DFT results

amorphous CoFeB (atomic ratio Co:Fe:B = 40:40:20) by r²SCAN (remark: a learned potential made the glass) → density ρ 7.81 g/cm^3